compound & symmetry & functional & reduction in band dispersion at E$_{F}$ by G₀W₀ corrections to r²SCAN [%] & occupied bandwidth from G₀W₀ on top of r²SCAN [eV] & quasiparticle residue Z$_{F}$ at the Fermi surface in G₀W₀ starting from r2SCAN \\
\hline
Ba2ScHfO6 & Fm-3m & G0W0 from r²SCAN & 5 & 4.23 & 0.46 \\
monoclinic Sb$_{5}$Se$_{5}$S$_{2}$ & C2/m & G0W0 from r²SCAN & -5 & 6.69 & 0.72 \\
tetragonal Bi$_{3}$O$_{4}$F$_{2}$ & P4$_{2}$/mnm & G0W0 from r²SCAN & -10 & 6.76 & 0.56 \\
monoclinic Ca$_{2}$AlGeO$_{6}$ & P2$_{1}$/c & G0W0 from r²SCAN & 6 & 7.67 & 0.47 \\
In4O6F & P-43m & G0W0 from r²SCAN & 0.00 & 7.99 & 0.54 \\
Ba2HfNbO6 & Fm-3m & G0W0 from r²SCAN & 10 & 0.56 & 0.61 \\
tetragonal ZnGa$_{4}$N$_{5}$ & I$\bar{4}$ & G0W0 from r²SCAN & 0.00 & 7.00 & 0.59 \\
GeCl3 & R-3c & G0W0 from r²SCAN & -20 & 1.21 & 0.57 \\
hexagonal Nb$_{3}$Te$_{4}$ & P6$_{3}$/m & G0W0 from r²SCAN & -2 & 6.67 & 0.68 \\